Calculated properties

Q: What does r²SCAN give for an In atom (with a share of the trapped electrons; neighbours O at 2.15, 2.17, 2.35 and 2.47 Å; nearest metal Zn at 2.82 Å; 6.72 Å from the defect) at interstitial H (charge -1; as a hydroxyl; nearest metals Zn at 2.5 Å, In at 2.5 Å, Zn at 2.5 Å, In at 2.9 Å and Zn at 3.1 Å) in amorphous oxide of In and Zn in the atomic ratio 2:1 (remark: such values missed their lab check, which had only other elements; a learned potential made the glass; it may ionize in a larger cell; metals trap two of the electrons, and in HSE06 such forms are almost never as stable as charge +1)?
A: The ¹¹⁵In nuclear quadrupole coupling constant (C_Q) is -306 MHz and the EFG asymmetry parameter η is 0.59.

Q: What does HSE06 on r2SCAN geometries give for an In atom (bonded to 6 O; 3.91 Å from the defect) at interstitial H (charge +1; as a hydroxyl; nearest metals Zn at 2.5 Å, In at 2.7 Å, In at 2.8 Å, In at 2.8 Å and In at 3.4 Å) in amorphous mixed oxide of indium, gallium and zinc in the atomic proportions 10:1:1 (remark: such values missed their lab check, which had only other elements; a learned potential made the glass)?
A: The ¹¹⁵In nuclear quadrupole coupling constant (C_Q) is -180 MHz.

Task: estimate the HSE06 on r2SCAN geometries result for an In atom (bonded to 5 O; to 6 O without the defect; 2.20 Å from the defect) at an O vacancy holding one H (charge -1; as H on metal; the missing O was bonded to 2 In, 1 Ga and 1 Zn; nearest metals In at 1.8 Å, In at 2.2 Å, Ga at 2.4 Å, Zn at 2.8 Å and Zn at 3.4 Å) in amorphous mixed oxide of indium, gallium and zinc in the atomic proportions 2:1:3 (remark: such values missed their lab check, which had only other elements; a learned potential made the glass; it may ionize in a larger cell; metals trap two of the electrons, and in HSE06 such forms are almost never as stable as charge +1; includes a lasting rearrangement of the glass).
Answer: ¹¹⁵In nuclear quadrupole coupling constant (C_Q) 246 MHz

Q: What does HSE06 on r2SCAN geometries give for an In atom (with a share of the trapped electrons; neighbours O at 2.07, 2.21, 2.21, 2.38 and 2.42 Å; nearest metal Ga at 2.86 Å; 1.81 Å from the defect) at an O vacancy with one H 3.7 Å away (charge -1; as H on metal; the missing O was bonded to 4 In; the metals nearest to the vacant site are Ga at 1.7 Å, In at 1.7 Å, In at 1.8 Å, In at 3.2 Å and Zn at 3.6 Å) in amorphous mixed oxide of indium, gallium and zinc in the atomic proportions 4:1:1 (remark: such values missed their lab check, which had only other elements; a learned potential made the glass; it may ionize in a larger cell; metals trap two of the electrons, and in HSE06 such forms are almost never as stable as charge +1; the sign means little, as η is near 1)?
A: The ¹¹⁵In nuclear quadrupole coupling constant (C_Q) is -139 MHz and the EFG asymmetry parameter η is 0.92.

Q: What does r²SCAN give for an In atom (bonded to 4 O and 1 H; to 5 O without the defect; 2.13 Å from the defect) at an O vacancy holding one H (charge +1; as H on metal; the missing O was bonded to 3 In; nearest metals In at 2.0 Å, In at 2.1 Å, In at 2.4 Å, Ga at 3.1 Å and Zn at 3.3 Å) in amorphous mixed oxide of indium, gallium and zinc in the atomic proportions 2:3:1 (remark: such values missed their lab check, which had only other elements; a learned potential made the glass)?
A: The ¹¹⁵In nuclear quadrupole coupling constant (C_Q) is 108 MHz and the EFG asymmetry parameter η is 0.41.

Task: estimate the r²SCAN result for an In atom (bonded to 5 O; 3.85 Å from the defect) at an O vacancy with one H 2.3 Å away (charge -1; as H on metal; the missing O was bonded to 4 In; the metals nearest to the vacant site are Ga at 1.6 Å, In at 2.2 Å, In at 2.3 Å, In at 2.6 Å and In at 3.7 Å) in amorphous oxide of In and Ga in the atomic ratio 3:1 (remark: such values missed their lab check, which had only other elements; a learned potential made the glass; it may ionize in a larger cell; metals trap two of the electrons, and in HSE06 such forms are almost never as stable as charge +1; the sign means little, as η is near 1).
Answer: ¹¹⁵In nuclear quadrupole coupling constant (C_Q) -232 MHz and EFG asymmetry parameter η 0.96

Task: estimate the LAK on r2SCAN geometries result for an In atom (bonded to 5 O; 3.44 Å from the defect) at interstitial H (charge +1; as a hydroxyl; nearest metals Zn at 2.4 Å, Ga at 2.6 Å, Zn at 2.6 Å, Zn at 2.7 Å and In at 2.8 Å) in amorphous mixed oxide of indium, gallium and zinc in the atomic proportions 5:1:6 (remark: such values missed their lab check, which had only other elements; a learned potential made the glass).
Answer: ¹¹⁵In nuclear quadrupole coupling constant (C_Q) 133 MHz

Task: estimate the HSE06 on r2SCAN geometries result for an In atom (bonded to 5 O; 3.41 Å from the defect) at interstitial H (charge -1; as a hydroxyl; nearest metals Ga at 2.3 Å, Ga at 2.6 Å, Zn at 2.6 Å, Ga at 2.7 Å and In at 2.9 Å) in amorphous mixed oxide of indium, gallium and zinc in the atomic proportions 3:2:1 (remark: such values missed their lab check, which had only other elements; a learned potential made the glass; it may ionize in a larger cell; metals trap two of the electrons, and in HSE06 such forms are almost never as stable as charge +1).
Answer: ¹¹⁵In nuclear quadrupole coupling constant (C_Q) 217 MHz

Task: estimate the HSE06 on r2SCAN geometries result for an In atom (neighbours O at 2.07, 2.08, 2.09, 2.10 and 2.59 Å; nearest metal Ga at 3.14 Å; 2.73 Å from the defect) at interstitial H (charge +1; as a hydroxyl; nearest metals Ga at 2.3 Å, Ga at 2.7 Å, In at 2.7 Å, Ga at 2.8 Å and Ga at 2.9 Å) in amorphous oxide of In and Ga in the atomic ratio 1:2 (remark: such values missed their lab check, which had only other elements; a learned potential made the glass; includes a lasting rearrangement of the glass; the sign means little, as η is near 1).
Answer: ¹¹⁵In nuclear quadrupole coupling constant (C_Q) -214 MHz and EFG asymmetry parameter η 0.94

Task: estimate the r²SCAN result for an In atom (bonded to 6 O at 2.13 to 2.25 Å) in amorphous In-Ga-Zn oxide (In:Ga:Zn = 2:1:2) (defect-free, quenched sample 7) (remark: such values missed their lab check, which had only other elements; a learned potential made the glass).
Answer: ¹¹⁵In nuclear quadrupole coupling constant (C_Q) 147 MHz and EFG asymmetry parameter η 0.68

Q: What does HSE06 on r2SCAN geometries give for an In atom (bonded to 6 O at 2.12 to 2.36 Å) in amorphous In-Ga oxide (In:Ga = 1:1) (defect-free, quenched sample 6) (remark: such values missed their lab check, which had only other elements; a learned potential made the glass)?
A: The ¹¹⁵In nuclear quadrupole coupling constant (C_Q) is 248 MHz.

Task: estimate the HSE06 on r2SCAN geometries result for an In atom (bonded to 5 O; 3.63 Å from the defect) at interstitial H (charge +1; as a hydroxyl; nearest metals In at 2.5 Å, Zn at 2.5 Å, Zn at 2.5 Å, Ga at 2.8 Å and Zn at 3.1 Å) in a-InGaZnO$_{4}$ (remark: such values missed their lab check, which had only other elements; a learned potential made the glass).
Answer: ¹¹⁵In nuclear quadrupole coupling constant (C_Q) -193 MHz

Task: estimate the LAK on r2SCAN geometries result for an In atom (with a share of the trapped electrons; neighbours O at 2.17, 2.28, 2.36, 2.36 and 2.37 Å; nearest metal In at 2.85 Å; 2.47 Å from the defect) at interstitial H (charge -1; as a hydroxyl; nearest metals Zn at 2.3 Å, In at 2.5 Å, Zn at 2.5 Å, In at 2.7 Å and In at 3.0 Å) in amorphous mixed oxide of indium, gallium and zinc in the atomic proportions 3:1:1 (remark: such values missed their lab check, which had only other elements; a learned potential made the glass; metals trap two of the electrons, and in HSE06 such forms are almost never as stable as charge +1).
Answer: ¹¹⁵In nuclear quadrupole coupling constant (C_Q) -194 MHz and EFG asymmetry parameter η 0.57

Q: What does LAK on r2SCAN geometries give for an In atom (bonded to 5 O; to 4 O without the defect; 3.59 Å from the defect) at an O vacancy holding two H (charge +2; as one H on metal and a hydroxyl; the missing O was bonded to 1 In and 2 Ga; nearest metals Ga at 1.8 Å, Ga at 2.0 Å, In at 2.6 Å, In at 3.3 Å and In at 3.3 Å) in amorphous oxide of In and Ga in the atomic ratio 2:1 (remark: such values missed their lab check, which had only other elements; a learned potential made the glass; includes a lasting rearrangement of the glass; the sign means little, as η is near 1)?
A: The ¹¹⁵In nuclear quadrupole coupling constant (C_Q) is -246 MHz.

Task: estimate the HSE06 on r2SCAN geometries result for an In atom (bonded to 6 O at 2.08 to 2.58 Å) in amorphous mixed oxide of indium, gallium and zinc in the atomic proportions 2:1:1 (defect-free, melt-quenched sample 8) (remark: such values missed their lab check, which had only other elements; a learned potential made the glass).
Answer: ¹¹⁵In nuclear quadrupole coupling constant (C_Q) 242 MHz

Task: estimate the r²SCAN result for an In atom (bonded to 6 O; 3.62 Å from the defect) at interstitial H (charge +1; as a hydroxyl; nearest metals Zn at 2.4 Å, In at 2.7 Å, In at 2.8 Å, In at 3.0 Å and In at 3.5 Å) in amorphous oxide of In and Zn in the atomic ratio 5:1 (remark: such values missed their lab check, which had only other elements; a learned potential made the glass; the sign means little, as η is near 1).
Answer: ¹¹⁵In nuclear quadrupole coupling constant (C_Q) -96 MHz and EFG asymmetry parameter η 0.92